First-principles data

PBEsol gives NaAg4P2 [R-3m] a mass density of 6.618 g/cm3, an average distance from each atom to its closest neighbor of 2.630 Å, a length of lattice vector a of 4.312 Å, a unit cell dimension c of 24.14 Å and a P-site bond length averaged over the 10 nearest neighbours of 2.831 Å.
PBE predicts that La2BiF2Cl [P4mm] has an E_f of -2.6 eV per atom.
r2SCAN predicts that Hf3Cr3C4 [P3m1] has an average volume per atom of 13 Å3/atom.
GFN1-xTB (tight binding) predicts that ordered AgCl0.8Br0.2 [I4/mmm] has a bulk modulus B of 59 GPa.
EAM (force field) predicts that PtAgNiAl [Pmmm] (remark: doubtful: it relaxed to a cell whose proportions differ from the given one's by over 8%) has a bulk modulus B of 154 GPa.
LDA gives ScGaAl2N4 [P-42m] (under +1.5% shear between [001] and [100]) an electron band mass of 0.90 mₑ.
LAK gives Ta3V8W [R3m] (+2.4% (0001) biaxial strain) a DOS near EF (about ±0.4 eV) of 0.734 states/eV per atom.
PBE gives GeSi4 [C2/m] (+2% uniaxial strain along [010]) a length of lattice vector a of 12.91 Å, a lattice parameter b of 3.986 Å, a unit cell dimension c of 9.523 Å, a mass density of 2.890 g/cm3, an average distance from each atom to its closest neighbor of 2.378 Å and a shortest center-to-vertex distance in the Si coordination polyhedron of 2.367 Å.
PBEsol gives CrCS [Pmn21] a length of lattice vector a of 2.890 Å, a lattice parameter b of 5.223 Å, a unit cell dimension c of 4.273 Å, a mass density of 4.946 g/cm3, an average distance from each atom to its closest neighbor of 1.800 Å and a shortest center-to-vertex distance in the S coordination polyhedron of 1.717 Å.
r2SCAN gives Sc5InN6 [P2/m] a directionally averaged hole effective mass (harmonic mean) of 0.478 mₑ, a Voigt–Reuss–Hill shear modulus of 149.2 GPa, a Hill-averaged Young's modulus of 361.4 GPa, a ν_VRH of 0.211 and a longitudinal sound speed in the polycrystalline material of 8.973 km/s.
optB88-vdW gives ordered Hf0.2Ti0.8N [Immm] (external pressure of 8 GPa) a DOS near EF (about ±0.2 eV) of 0.409 states/eV per atom.
LDA predicts that CoAl3 [P4/mmm] (+1.6% (001) biaxial strain) has an average volume per atom of 14 Å3/atom.
LDA predicts that ordered Sn0.5Si0.5O2 [P2] has a calculated band-gap energy of 2.5 eV.
LDA predicts that Cd3Zn3STe5 [Cm] (-0.5% biaxial strain in the (001) plane) has a directionally averaged hole effective mass (harmonic mean) of 0.192 mₑ, a strain energy of 0.417 meV/atom and a mean in-plane stress σ∥ (positive = tensile) of -0.472 GPa.
MACE-MPA-0 (machine-learned potential) gives Li2Y [Fd-3m] (on the lattice of Li2Ca) a Voigt–Reuss–Hill shear modulus of 5.76 GPa, a Hill-averaged Young's modulus of 14.84 GPa, an elastic stiffness coefficient c11 of 16.00 GPa, an elastic stiffness coefficient c12 of 9.57 GPa, an elastic stiffness coefficient c44 of 8.51 GPa and a ν_VRH of 0.289.
r2SCAN predicts that Ba2SrTi3O9 [Cmmm] (at 20 GPa) has a length of lattice vector a of 5.453 Å, a lattice parameter b of 16.34 Å, a unit cell dimension c of 3.852 Å, a mass density of 6.289 g/cm3, an average distance from each atom to its closest neighbor of 2.080 Å and a shortest center-to-vertex distance in the Sr coordination polyhedron of 2.669 Å.